YOsB2 (space group Pnma) was studied in r2SCAN, where its bare conduction-electron plasma energy E_p equals 1.95 eV, its minimum unscreened plasma energy over polarizations equals 1.69 eV, its lowest plasmon excitation energy equals 20.17 eV, its solar absorptance of an opaque sample equals 52 %, its T_vis of a 10 nm film equals 24 % and its spectral width of the indefinite-permittivity range equals 0.00 eV.
C13H10O3 (space group P-1) was studied in r2SCAN+rVV10, where its occupation n_2p per C atom equals 2.6, its normalized first moment of the occupied C 2p projected density of states about the VBM equals -5.14 eV, its occupation n_1s per H atom equals 0.7, its normalized first moment of the occupied H 1s projected density of states about the VBM equals -5.51 eV, its occupation n_2p per O atom equals 4.2 and its normalized first moment of the occupied O 2p projected density of states about the VBM equals -4.83 eV.
Within r2SCAN, HfTi2NiPd3As4 (space group Pm) is found to have a plasma frequency ω_p of 1.00 eV, a v_F,rms of 2.24 ×10⁵ m/s, a ρ·λ of 116 ×10⁻¹⁶ Ω m², a lowest plasma frequency ω_p of 0.80 eV, a highest plasma frequency ω_p in any direction of 1.11 eV and a best-axis ρλ of 87.0 ×10⁻¹⁶ Ω m².
Within r2SCAN+U, CdNiGa4O8 (space group R3m) is found to have an average spin moment per Ni atom including induced moments of 2 μ_B.